{"formula": "dissociative electron attachment to gas-phase Co(CO)(NO)(PH₃) producing Co(CO)(PH₃)⁻ and NO", "xc": "B2GP-PLYP-D3(BJ)//ωB97X-D3(BJ)", "remark": "not checked against measurements; a ground state's spin is unsure; an electronic state is unsure; a structure keeps a stray imaginary mode", "E_th (thermochemical, 0 K) [eV]": 2.05}
{"formula": "gas-phase dissociative electron attachment e⁻ + MoCl2(NMe2) → MoCl2 + NMe2⁻", "xc": "PBE0-D3(BJ)//ωB97X-D3(BJ)", "remark": "not checked against measurements", "E_th (thermochemical, 0 K) [eV]": 2.93}
{"formula": "gas-phase dissociative ionization e⁻ + RuCpMe(CO)2 → RuCpMe(CO)⁺ + CO + 2 e⁻", "xc": "B2GP-PLYP-D3(BJ)//ωB97X-D3(BJ)", "remark": "not checked against measurements", "E_th (thermochemical, 0 K) [eV]": 9.62}
{"formula": "gas-phase dissociative electron attachment e⁻ + InMe(tBu) → InMe⁻ + tBu", "xc": "B2GP-PLYP-D3(BJ)//ωB97X-D3(BJ)", "remark": "not checked against measurements", "E_th (thermochemical, 0 K) [eV]": 0.54}
{"formula": "the gas-phase dissociative electron attachment e⁻ + Fe(OH)2 → Fe(OH)⁻ + OH", "xc": "B2GP-PLYP-D3(BJ)//ωB97X-D3(BJ)", "remark": "not checked against measurements", "E_th (thermochemical, 0 K) [eV]": 3.46}
{"formula": "gas-phase EI fragmentation pathway RuOCl₃ + e⁻ → RuCl₃ + O⁺ + 2e⁻", "xc": "B2GP-PLYP-D3(BJ)//ωB97X-D3(BJ)", "remark": "not checked against measurements", "E_th (thermochemical, 0 K) [eV]": 18.23}
{"formula": "the gas-phase dissociative ionization e⁻ + WF5(OEt) → WF5⁺ + OEt + 2 e⁻", "xc": "r²SCAN-D4//ωB97X-D3(BJ)", "remark": "not checked against measurements; a structure keeps a stray imaginary mode", "E_th (thermochemical, 0 K) [eV]": 12.78}
{"formula": "polar dissociation of an isolated C₂H₅I molecule to C₂H₅⁺ and I⁻ by electron impact", "case": "parent molecule: iodoethane", "xc": "ωB97M-V//ωB97X-D3(BJ)", "remark": "not checked against measurements", "E_th (thermochemical, 0 K) [eV]": 7.35}
{"formula": "polar dissociation of an isolated SeI₂ molecule to SeI⁺ and I⁻ by electron impact", "xc": "r²SCAN-D4//ωB97X-D3(BJ)", "remark": "not checked against measurements", "E_th (thermochemical, 0 K) [eV]": 7.19}
{"formula": "the gas-phase dissociative electron attachment e⁻ + GaMe2(NC4H8) → GaMe2 + NC4H8⁻", "case": "ligand: pyrrolidino", "xc": "ωB97M-V//ωB97X-D3(BJ)", "remark": "not checked against measurements", "E_th (thermochemical, 0 K) [eV]": 2.85}
{"formula": "the gas-phase dissociative ionization e⁻ + Ga(O2CH) → Ga⁺ + O2CH + 2 e⁻", "xc": "B2GP-PLYP-D3(BJ)//ωB97X-D3(BJ)", "remark": "not checked against measurements", "E_th (thermochemical, 0 K) [eV]": 10.90}
{"formula": "gas-phase dissociative ionization e⁻ + V(vinyl)Cl3 → V(vinyl)Cl2⁺ + Cl + 2 e⁻", "xc": "B2GP-PLYP-D3(BJ)//ωB97X-D3(BJ)", "remark": "not checked against measurements; a ground state's spin is unsure", "E_th (thermochemical, 0 K) [eV]": 11.44}
{"formula": "gas-phase dissociative ionization e⁻ + BF3(NCMe) → BF3⁺ + MeCN + 2 e⁻", "case": "NCMe: acetonitrile", "xc": "B2GP-PLYP-D3(BJ)//ωB97X-D3(BJ)", "remark": "not checked against measurements", "E_th (thermochemical, 0 K) [eV]": 15.75}
{"formula": "F⁻ production by DEA to gas-phase GeF(OH)₃ with Ge(OH)₃ as the neutral fragment", "xc": "ωB97M-V//ωB97X-D3(BJ)", "remark": "not checked against measurements", "E_th (thermochemical, 0 K) [eV]": 2.10}
{"formula": "gas-phase dissociative ionization e⁻ + Mo(NtBu)Br2 → Mo(NtBu)Br + Br⁺ + 2 e⁻", "xc": "B2GP-PLYP-D3(BJ)//ωB97X-D3(BJ)", "remark": "not checked against measurements", "E_th (thermochemical, 0 K) [eV]": 15.46}
{"formula": "gas-phase dissociative electron attachment e⁻ + Me2C=CH2 → CH3C(CH)CH3⁻ + H", "case": "parent molecule: isobutene", "xc": "ωB97M-V//ωB97X-D3(BJ)", "remark": "not checked against measurements", "E_th (thermochemical, 0 K) [eV]": 4.03}
{"formula": "polar dissociation of an isolated GaF₂Br molecule to GaF₂⁺ and Br⁻ by electron impact", "xc": "B2GP-PLYP-D3(BJ)//ωB97X-D3(BJ)", "remark": "not checked against measurements", "E_th (thermochemical, 0 K) [eV]": 9.56}
{"formula": "the gas-phase dissociative electron attachment e⁻ + CF2ICF2I → CF2ICFI⁻ (as loosely held pieces) + F", "case": "parent molecule: tetrafluoro-1,2-diiodoethane", "xc": "r²SCAN-D4//ωB97X-D3(BJ)", "remark": "not checked against measurements", "E_th (thermochemical, 0 K) [eV]": 1.68}
{"formula": "the gas-phase dissociative ionization e⁻ + CHF2CF2 → C2HF3⁺ + F + 2 e⁻", "case": "parent molecule: 1,1,2,2-tetrafluoroethyl radical", "xc": "B2GP-PLYP-D3(BJ)//ωB97X-D3(BJ)", "remark": "not checked against measurements", "E_th (thermochemical, 0 K) [eV]": 12.43}
{"formula": "electron-impact polar dissociation of Zn(OAc) gas to OAc⁻ + Zn⁺", "xc": "ωB97M-V//ωB97X-D3(BJ)", "remark": "not checked against measurements", "E_th (thermochemical, 0 K) [eV]": 8.29}
{"formula": "H⁻ production by DEA to gas-phase HfHCl₃ with HfCl₃ as the neutral fragment", "xc": "ωB97M-V//ωB97X-D3(BJ)", "remark": "not checked against measurements", "E_th (thermochemical, 0 K) [eV]": 2.52}
{"formula": "gas-phase reaction e + CoCl₂(PH₃) → PH₃⁺ + CoCl₂ + 2e", "xc": "ωB97M-V//ωB97X-D3(BJ)", "remark": "not checked against measurements", "E_th (thermochemical, 0 K) [eV]": 10.47}
{"formula": "gas-phase dissociative electron attachment e⁻ + Ru(allyl)Br → Ru(allyl) + Br⁻", "xc": "CCSD(T)//ωB97X-D3(BJ)", "remark": "not checked against measurements", "E_th (thermochemical, 0 K) [eV]": 0.35}
{"formula": "gas-phase dissociative ionization e⁻ + In(SiMe3)Cl2 → InCl2 + SiMe3⁺ + 2 e⁻", "xc": "B2GP-PLYP-D3(BJ)//ωB97X-D3(BJ)", "remark": "not checked against measurements", "E_th (thermochemical, 0 K) [eV]": 9.05}